| Formula | Symmetry | Case | Method | Remark | Result |
|---|---|---|---|---|---|
| orthorhombic Ti6HfNb2In3 | Cmmm, no. 65 | +2.4% biaxial strain in the (001) plane, other dimensions held | DFT (PBEsol) | - | near-Fermi-level density of states (DOS, window half-width ≈ 0.4 eV) 1.242 states/eV per atom; strain energy E_s 15.74 meV/atom; average of the two in-plane principal stresses (tension taken as positive) 5.530 GPa |
| monoclinic La2AlGe | C2, no. 5 | - | SCAN | - | near-Fermi-level density of states (DOS, window half-width ≈ 0.4 eV) 0.799 states/eV per atom |
| LaLuCo2Si2 | Imma | +2.4% uniaxial strain along [100], other dimensions held | TM | - | near-Fermi-level density of states (DOS, window half-width ≈ 0.4 eV) 0.608 states/eV per atom |
| orthorhombic CaCdCu4O6 | Pmm2, no. 25 | +3% biaxial strain in the (100) plane, other dimensions held | HSE12s | - | near-Fermi-level density of states (DOS, window half-width ≈ 0.4 eV) 0.216 states/eV per atom; strain energy E_s 10.38 meV/atom; average of the two in-plane principal stresses (tension taken as positive) 4.460 GPa |
| orthorhombic ordered FeSn0.5Si0.5 | Immm, no. 71 | - | TM | - | near-Fermi-level density of states (DOS, window half-width ≈ 0.4 eV) 0.685 states/eV per atom |
| trigonal EuSn2 | P-3m1, no. 164 | - | DFT (r2SCAN) | doubtful: it relaxed to a cell whose proportions differ from the given one's by over 8% | near-Fermi-level density of states (DOS, window half-width ≈ 0.4 eV) 0.797 states/eV per atom; spin polarization ratio near the Fermi energy 89.98 %; frequency of the highest optical mode at Γ in the computed cell 157.5 1/cm; maximum atom-resolved spin moment 6.962 μB |
| tetragonal YbRu2Si2 | I4/mmm, no. 139 | - | DFT (LDA) | - | near-Fermi-level density of states (DOS, window half-width ≈ 0.4 eV) 2.743 states/eV per atom |
| monoclinic ZrTe3 | P2_1/m, no. 11 | - | optPBE-vdW | - | near-Fermi-level density of states (DOS, window half-width ≈ 0.4 eV) 0.339 states/eV per atom |
| orthorhombic CeCoSi3 | Fmm2, no. 42 | - | DFT (LDA) | - | near-Fermi-level density of states (DOS, window half-width ≈ 0.4 eV) 1.478 states/eV per atom |
| orthorhombic CoRhAs2 | Pmn2_1, no. 31 | - | hybrid DFT (HSE06) | - | near-Fermi-level density of states (DOS, window half-width ≈ 0.4 eV) 0.336 states/eV per atom; Hill-averaged shear modulus G_H 76.16 GPa; Hill-averaged Young's modulus 199.5 GPa; frequency of the highest optical mode at Γ in the computed cell 312.3 1/cm; alloy formation enthalpy from the Pnma parent compounds RhAs and CoAs 43.84 meV/atom; VRH Poisson's ratio 0.310 |
| orthorhombic BaSr2FeO5 | Immm, no. 71 | - | DFT (PBEsol) | - | near-Fermi-level density of states (DOS, window half-width ≈ 0.4 eV) 0.330 states/eV per atom; spin polarization ratio near the Fermi energy -82.97 % |
| monoclinic TaNbPt2S6Se2 | Cm, no. 8 | - | DFT (LDA) | - | near-Fermi-level density of states (DOS, window half-width ≈ 0.4 eV) 0.426 states/eV per atom |
| tetragonal PdNi2Cd3 | P4/mmm, no. 123 | - | DFT (r2SCAN) | - | near-Fermi-level density of states (DOS, window half-width ≈ 0.4 eV) 0.412 states/eV per atom; frequency of the highest optical mode at Γ in the computed cell 203.3 1/cm |
| rhombohedral Bi2RuAlO6 | R-3, no. 148 | - | TM | - | near-Fermi-level density of states (DOS, window half-width ≈ 0.4 eV) 0.350 states/eV per atom; spin polarization ratio near the Fermi energy -72.31 %; maximum atom-resolved spin moment 0.717 μB |
| orthorhombic SrLaPd6Au4 | Immm, no. 71 | - | DFT (PBEsol) | - | near-Fermi-level density of states (DOS, window half-width ≈ 0.4 eV) 0.499 states/eV per atom |
| rhombohedral Al7P6Sb | R3m, no. 160 | - | SOGGA11 | - | near-Fermi-level density of states (DOS, window half-width ≈ 0.4 eV) 0.063 states/eV per atom |
| Ti4Zr4Bi3Sb | Amm2 | - | SOGGA | - | near-Fermi-level density of states (DOS, window half-width ≈ 0.4 eV) 0.992 states/eV per atom |
| trigonal Zr6C | P-31m, no. 162 | - | DFT (LDA) | - | near-Fermi-level density of states (DOS, window half-width ≈ 0.4 eV) 1.068 states/eV per atom |
| SrCa3Ag6Ga2 | R3m | - | DFT (PBEsol) | - | near-Fermi-level density of states (DOS, window half-width ≈ 0.4 eV) 0.487 states/eV per atom |
| rhombohedral ordered Zr0.25Ti0.75Te2 | R-3m, no. 166 | -1% uniaxial strain along [1-100] | HSE06+D3(BJ) | - | near-Fermi-level density of states (DOS, window half-width ≈ 0.4 eV) 0.246 states/eV per atom |
| monoclinic Co2AgAl2 | C2/m, no. 12 | - | DFT (PBEsol) | - | near-Fermi-level density of states (DOS, window half-width ≈ 0.4 eV) 0.810 states/eV per atom; spin polarization ratio near the Fermi energy -47.13 %; maximum atom-resolved spin moment 1.331 μB |
| tetragonal Zn2Co2N | P4/mmm, no. 123 | - | PBEsol+SOC | - | near-Fermi-level density of states (DOS, window half-width ≈ 0.4 eV) 0.682 states/eV per atom; maximum atom-resolved spin moment 0.613 μB; maximum magnitude of the site-projected orbital moment 0.006 μB |
| orthorhombic HfZrTi2Nb2N6 | Amm2, no. 38 | - | AM05 | - | near-Fermi-level density of states (DOS, window half-width ≈ 0.4 eV) 0.420 states/eV per atom |
| La2AlGa | Pm | - | hybrid DFT (HSE06) | - | near-Fermi-level density of states (DOS, window half-width ≈ 0.4 eV) 0.755 states/eV per atom; frequency of the highest optical mode at Γ in the computed cell 272.8 1/cm; alloy formation enthalpy from the Cmcm parent compounds LaGa and LaAl -4.476 meV/atom |
| Sc3InBi2O4 | Amm2 | - | r2SCAN+rVV10 | - | near-Fermi-level density of states (DOS, window half-width ≈ 0.4 eV) 0.128 states/eV per atom |
| trigonal NbSn3S8 | P-3m1, no. 164 | - | DFT (LDA) | - | near-Fermi-level density of states (DOS, window half-width ≈ 0.4 eV) 0.309 states/eV per atom |
| monoclinic PbO2 | C2/m, no. 12 | - | DFT (PBEsol) | - | near-Fermi-level density of states (DOS, window half-width ≈ 0.4 eV) 0.363 states/eV per atom |
| tetragonal InAuCu2Sn8 | I4/mmm, no. 139 | - | DFT (PBEsol) | - | near-Fermi-level density of states (DOS, window half-width ≈ 0.4 eV) 0.439 states/eV per atom |
| monoclinic InGaAl2Sb2As2 | Cm, no. 8 | - | WC | - | near-Fermi-level density of states (DOS, window half-width ≈ 0.4 eV) 0.427 states/eV per atom |
| A15 Nb3Ir | - | - | DFT (PBEsol) | - | near-Fermi-level density of states (DOS, window half-width ≈ 0.4 eV) 0.762 states/eV per atom; Hill-averaged shear modulus G_H 109.1 GPa; Hill-averaged Young's modulus 284.4 GPa; elastic tensor component C11 454.7 GPa; elastic tensor component C12 134.7 GPa; elastic tensor component C44 84.02 GPa |
| monoclinic Au2Ag8InSn | Cm, no. 8 | - | DFT (r2SCAN) | - | near-Fermi-level density of states (DOS, window half-width ≈ 0.4 eV) 0.265 states/eV per atom; Hill-averaged shear modulus G_H 23.66 GPa; Hill-averaged Young's modulus 65.66 GPa; frequency of the highest optical mode at Γ in the computed cell 169.0 1/cm; alloy formation enthalpy from the Amm2 parent compounds AuAg4Sn and AuAg4In 0.099 meV/atom; VRH Poisson's ratio 0.388 |
| SrNiRuSi2 | F222 | - | vdW-DF-cx | - | near-Fermi-level density of states (DOS, window half-width ≈ 0.4 eV) 0.442 states/eV per atom |